Calculated properties

Ti5Mo3 (P4/mmm) / PET-OMAD-S (machine-learned potential) / enthalpy of formation -0.06 eV per atom
LaSi (Cmcm) / MACE-MPA-0 (machine-learned potential) / enthalpy of formation -0.75 eV per atom [lab value: LaSi (Pnma): formation enthalpy -130 kJ/mol (298 K)]
Nb3CN2 (Immm) / DFT (r2SCAN) / enthalpy of formation -1.04 eV per atom
NbMoSe2Te2 (Cm) / rev-vdW-DF2 / enthalpy of formation -0.53 eV per atom
PdPt3Sn8 (Pm-3m) / DFT (r2SCAN) / enthalpy of formation -0.41 eV per atom
HfNbSnS6 (P312) / MS0 (remark: doubtful: it includes the strain energy of another functional's geometry) / enthalpy of formation -0.97 eV per atom
Si2GeSn (Ama2) / DFT-PBEsol / enthalpy of formation 0.15 eV per atom
TiIrCoGe (I-4m2) / DFT-PBEsol / enthalpy of formation -0.60 eV per atom
Nb2VIr5 (Amm2) / revTPSS (remark: doubtful: it includes the strain energy of another functional's geometry) / enthalpy of formation -0.51 eV per atom
Cu2AlTeSe2 (Cmc21) / r²SCAN+D3(BJ) / enthalpy of formation -0.42 eV per atom
Zn3Cd3S2SeTe3 (Cm) / DFT-PBEsol / enthalpy of formation -0.50 eV per atom
Hf2VZn (P4/mmm) / DFT-PBEsol / enthalpy of formation -0.04 eV per atom